Formula & System & Functional & Remark & Log10 of the rate constant of crossing the barrier in s⁻¹ (from the adsorbed state, 300 °C) & Log10 of the rate constant of crossing the barrier in s⁻¹ (from the adsorbed state, 400 °C) \\
\hline
α-cristobalite SiO2(101) with 4.9 single silanols per nm² & reaction O-GeH3* + NH3 → O-GeH2(NH2)* + H2 (co-reactant's ligand exchange; following O-H* + Ge2H6 → O-GeH3* + GeH4; the grafted Ge is bonded to one O of the surface; GeH3 = germyl), 1.63 nm² cell & transition-state theory on HSE06-D3(BJ)//r²SCAN+rVV10 with a CCSD(T) cluster correction & r2SCAN+rVV10 missed its lab check on barriers & -6.5 & -4.0 \\